Ag2HgGeSeS3 (Cm) was studied in r2SCAN+rVV10, where its mean atomic volume equals 23.4 Å³/atom.